DFT results

Q: What does r2SCAN with HSE06 band edges give for a zirconium-on-calcium antisite defect in Ca2ZrO4 (space group Pbam) (remark: further charges may be stable)?
A: The charge-state transition level (2+/1+) referenced to the VBM is 4.47 eV and the charge-state transition level (2+/1+) under the CBM is 0.99 eV.

Q: What does r2SCAN give for the (100) surface plane of Be2Si2As3P (space group C2) (terminated by half a plane of As, with BeSi beneath, from the bulk band edges)?
A: The ionization energy is 5.69 eV.

Task: estimate the PBE0 result for the calcium–lanthanum complex (Ca(Zr)–La(Zr)) in baddeleyite (ZrO2) (remark: the host may rearrange around Ca_Zr–La_Zr(0); the host may rearrange around Ca_Zr–La_Zr(-1)).
Answer: charge-state transition level (0/1−) referenced to the VBM 1.14 eV

Q: What does r2SCAN+rVV10 with HSE06 band edges give for aluminum at an interstitial site in zinc-blende InP?
A: The ZPL for capture of a valence-band hole (initial charge state +2) is 0.71 eV, the Franck-Condon shift dFC for capture of a hole by a center of charge +2 is 0.18 eV, the average vibrational quantum for hole capture by a center of charge +2 is 27 meV, the lower bound on the HR factor for hole capture at charge +2 is 6.8, the classical activation energy for non-radiative capture of a hole by the defect with charge +2 is 0.38 eV and the PL peak position for radiative hole capture by the +2 charge state is 0.53 eV.

Task: estimate the r2SCAN with HSE06 band edges result for substitutional lithium on the calcium site in Ca4LaO(BO3)3 (space group Cm) (4b site (0.13, 0.32, 0.34)) (remark: further charges may be stable).
Answer: charge-state transition level (0/1−) referenced to the VBM 1.39 eV and charge-state transition level (0/1−) under the CBM 4.67 eV

Task: estimate the r2SCAN result for the (001) surface plane of La3NiPd (space group C2/m) (La-terminated, with La and Pd beneath).
Answer: work function φ 2.86 eV

Task: estimate the HSE06 result for zinc diffusing interstitially in bulk 2H-MoS2 (space group P63/mmc) (charge state 0).
Answer: migration energy for two-dimensional diffusion in the (0 0 1) plane 0.94 eV

Task: estimate the r2SCAN with HSE06 band edges result for a missing oxygen atom in RbNa2BO3 (space group Pmmn) (Wyckoff 4f, x = 0.54, y = 0.25, z = 0.66, most favourable chemical potentials for this defect) (remark: further charges may be stable).
Answer: energy of defect formation with the Fermi level at the gap centre 1.19 eV

Task: estimate the DD-RSH-CAM result for substitutional titanium on the yttrium site in YAG (Y3Al5O12) (space group Ia-3d).
Answer: ZPL energy for electron capture by the +1 charge state 4.98 eV, E_rel (e⁻ capture at q = +1) 1.24 eV, mean phonon energy ħω for electron capture at q = +1 78 meV, HR factor S, lower limit (e⁻ capture, charge state +1) 16.0, classical activation energy for non-radiative electron capture by a centre of charge +1 2.80 eV and PL band maximum ħω_max for radiative capture of a CBM electron in charge state +1 3.73 eV

Q: What does r2SCAN with HSE06 band edges give for a missing oxygen atom in ZnAlON (space group Pmc21) (remark: further charges may be stable)?
A: The number of unpaired spins in charge state +2 is 0.00, the number of unpaired spins in charge state +1 is 1 and the number of unpaired spins in charge state 0 is 0.00.

Task: estimate the r2SCAN+U result for the (100) surface of Fe2TeO6 (space group P42/mnm) (ending in 3 O over Fe2Te, from the bulk band edges).
Answer: electron affinity 6.04 eV

Q: What does HSE06 give for the germanium–hydrogen complex (Ge(Y)–H(i)) in cubic Y2O3 (space group Ia-3)?
A: The metastable charge-state transition level (1−/2−) referenced to the VBM is 3.52 eV, the metastable charge-state transition level (1−/2−) under the CBM is 2.14 eV, the metastable charge-state transition level (2−/3−) referenced to the VBM is 5.52 eV and the metastable charge-state transition level (2−/3−) under the CBM is 0.14 eV.

Q: What does HSE06 give for the magnesium–zirconium complex (Mg(Sc)–Zr(Sc)) in cubic Sc2O3?
A: The binding energy of the complex for (Mg(Sc)-Zr(Sc)) (q = +1) from Mg(Sc) (q = 0) + Zr(Sc) (q = +1) (isolated defects minus complex) is 0.10 eV, the binding energy of the complex for (Mg(Sc)-Zr(Sc)) (q = 0) from Mg(Sc) (q = -1) + Zr(Sc) (q = +1) (isolated defects minus complex) is 0.33 eV and the binding energy of the complex for (Mg(Sc)-Zr(Sc)) (q = -2) from Mg(Sc) (q = -1) + Zr(Sc) (q = -1) (isolated defects minus complex) is -0.09 eV.

Q: What does r2SCAN give for a random alloy of Sn0.881Hf0.119O2 (space group P42/mnm)?
A: The volume per atom is 12.2 Å^3/atom.

Q: What does r2SCAN with HSE06 band edges give for a sodium-on-tantalum antisite defect in natrotantite (Na2Ta4O11) (6b site (0, 0, 0)) (remark: further charges may be stable)?
A: The charge-state transition level (0/1−) referenced to the VBM is 1.65 eV, the charge-state transition level (0/1−) under the CBM is 3.36 eV, the charge-state transition level (1−/4−) referenced to the VBM is 1.71 eV and the charge-state transition level (1−/4−) under the CBM is 3.30 eV.

Q: What does r2SCAN with HSE06 band edges give for Li on Hg's site in HgBeS2 (space group I-42d) (in the growth that favours it most)?
A: The energy of defect formation with the Fermi level at the gap centre is -0.16 eV.

Q: What does r2SCAN give for the (001) surface of LuRu3O9 (space group P21/m) (ending in 2 O over 2 O and Ru2O)?
A: The work function φ is 6.82 eV.

Q: What does HSE06 give for the gold–antimony complex (Au(Si)–Sb(Si)) in Si-I?
A: The charge-state transition level (1+/0) referenced to the VBM is 0.31 eV, the charge-state transition level (1+/0) under the CBM is 0.84 eV, the charge-state transition level (0/1−) referenced to the VBM is 0.77 eV and the charge-state transition level (0/1−) under the CBM is 0.38 eV.

Task: estimate the DD-RSH-CAM result for substitutional chlorine on the sulfur site in Zn2P2S6 (space group C2/m) (Wyckoff position 8j (0.25, 0.33, 0.25)).
Answer: charge-state transition level (1+/1−) referenced to the VBM 2.00 eV and charge-state transition level (1+/1−) under the CBM 1.71 eV

Task: estimate the r2SCAN+rVV10 result for the (211) surface of CdAs2 (space group I4122) (ending in half a plane of Cd over As, from the bulk band edges).
Answer: electron affinity 4.25 eV

Task: estimate the r2SCAN with HSE06 band edges result for a missing bismuth atom in BiPO4 (space group P21/m).
Answer: charge-state transition level (2−/3−) referenced to the VBM 2.13 eV and charge-state transition level (2−/3−) under the CBM 3.16 eV

Q: What does HSE06 give for a chemically disordered alloy of Ca(Lu0.75Al0.25)2O4 (space group Pnma)?
A: The bandgap calculated with spin–orbit coupling (SOC) is 5.26 eV, the theoretical band gap bowing parameter is 1.40 eV and the bowing parameter b (with SOC) is 1.58 eV.

Q: What does r2SCAN+rVV10 give for C16H14CuO6 (space group P21/c)?
A: The net magnetic moment of the monolayer is 1 μB per formula unit, the monolayer thickness excluding van der Waals radii is 14.71 angstrom, the lattice strain on going from bulk to free-standing monolayer is 0.0 %, the bulk layer spacing d is 14.95 angstrom and the shortest distance between atoms in adjacent layers is 2.26 angstrom.

Task: estimate the r2SCAN result for the (10-12) surface plane of BaNb4O11 (space group P6322) (O-terminated, with O and 2 Nb beneath, from the bulk band edges).
Answer: electron affinity 3.53 eV